Computed values

triclinic HfO₄Zr (#2), point defect C_Hf, chemically ordered alloy by G₀W₀@r2SCAN + r2SCAN relaxation energies (remark: a charge may not be stable; the host's gap may be too narrow; not converged with the cell's size; not checked against measurements) => (-/2-) double acceptor level above the valence band 4.85 eV
V_O in a-In-Zn-O (In:Zn = 1:2), structure 1, 156 atoms per cell, E_F = E_C, μ = ½E(O₂) by HISS (remark: a learned potential made the glass; not checked against measurements) => ΔE_f(min) + ΔE_m(long-range) for charge state +2 4.09 eV
rocksalt-structured ZnO with substitutional Ca at a cation fraction of 25%, 0 GPa, Zn₃₆Ca₁₂O₄₈ quasirandom supercell, single configuration by HSE06 on r2SCAN+rVV10 geometries (remark: the same calculation in r2SCAN+rVV10 missed its lab check) => ΔE vs. wurtzite (B4) 150.9 meV per formula unit
surface reaction cyclo[C(CHCH)CHCHCHCH](ads) → cyclo[C(CHC)CHCHCHCH](ads) + H(ads) on Mo(110) by optB88-vdW//rev-vdW-DF2 (remark: not checked against measurements) => ΔE of reaction with adsorbates at infinite separation -0.25 eV